{"formula": "pristine TiN(100)", "case": "reaction Mo(CO)6 → Mo(CO)5* + CO* at a full inhibitor layer of trimethoxy(propyl)silane (bound by Si(nPr)(OMe)3 → SiC5H13O2* + CH3O*; 1.7 per nm²), 1.78 nm² surface unit cell", "xc": "r2SCAN+rVV10", "remark": "an unconfirmed saddle", "atoms-in-molecules (AIM) charge of the reacting Ti atom at the transition state [e]": 1.84, "atoms-in-molecules (AIM) charge of the reacting Mo atom at the transition state [e]": 1.45, "atoms-in-molecules (AIM) charge of the reacting C atom at the transition state [e]": 0.80}
{"formula": "pristine TiC(100)", "case": "reaction Ru(tmm)(CO)3 → Ru(tmm)(CO)2* + CO* (Ru(tmm)(CO)3 = tricarbonyl(trimethylenemethane)ruthenium) at a full inhibitor layer of butanethiol (bound by BuSH → C4H9S* + H*; 2.5 per nm²), 1.21 nm² surface unit cell", "xc": "r2SCAN+rVV10", "remark": "an unconfirmed saddle", "atoms-in-molecules (AIM) charge of the reacting Ti atom at the transition state [e]": 1.75, "atoms-in-molecules (AIM) charge of the reacting Ru atom at the transition state [e]": 0.68, "atoms-in-molecules (AIM) charge of the reacting C atom at the transition state [e]": 0.51}
{"formula": "bare (001) face of TiSi2 in the C54 structure (Strukturbericht notation)", "case": "reaction C4H9S* + H2O → BuSH + OH* at a full inhibitor layer of butanethiol (bound by BuSH → C4H9S* + H*; 5.1 per nm²), 1.57 nm² surface unit cell", "xc": "r2SCAN+rVV10", "remark": "the slab has a lower form", "atoms-in-molecules (AIM) charge of the reacting Ti atom at the transition state [e]": 1.35, "atoms-in-molecules (AIM) charge of the reacting Si atom at the transition state [e]": 0.90, "atoms-in-molecules (AIM) charge of the reacting S atom at the transition state [e]": -0.56, "atoms-in-molecules (AIM) charge of the reacting O atom at the transition state [e]": -1.34, "atoms-in-molecules (AIM) charge of the reacting H atom at the transition state [e]": 0.51}